Simulation summary

Crystal & System & Theory & Remark & Mean interatomic distance of the S-Si bonds to the surface [angstrom] & Average total Bader charge of the largest chemisorbed fragment of a molecule [e] & Supercell dipole moment change from the uninhibited surface, positive when the positive end points to the vacuum [e Å] \\
\hline
a-Si$_3$N$_4$ with an areal density of 4.3 per nm² for NH$_2$ and 4.3 per nm² for NH & full inhibitor layer of 1,2-ethanedithiol (bound by ethanedithiol + NH2* → C2H5S2* + NH3), 1.16 nm² supercell, coverage of 3.4 molecules/nm² & r²SCAN+rVV10 & one patch of a glass that a learned potential made; the slab has a lower form; this layer may not form & 2.16 & -0.71 & -0.93 \\